First-principles data

SnPtS3Se [Ima2]; SevenNet-0 (machine-learned potential) (remark: without LO-TO splitting); top optical phonon 313 cm⁻¹
Sn5Si3 [P3m1], at 2 GPa; PBE; volume 28.7 Å³ per atom
WVC2 [Pmm2, #25]; PBEsol; volume 9.7 Å³ per atom
LiInOTe [Pmm2], -0.8% biaxial strain in the (001) plane; LDA; density of states within about 0.2 eV of the Fermi level 0.234 states/eV per atom; mean Fermi velocity 4.850 10⁵ m/s
VZrTi2N4 [C2/m, #12]; r2SCAN+D3(BJ); net moment 0.18 μB per atom
ordered Sn0.5Ge0.5S, isolated sheet, lattice parameters set to SnGeSe2 values; LDA; ionization potential 5.48 eV
InBN2 [Pmmn, #59]; optB88-vdW; hole mass (harmonic mean over directions) 0.319 m_e
ordered Cu2Sb0.5As0.5 [P4mm, #99]; MACE-MPA-0 (machine-learned potential); energy of formation 0.03 eV per atom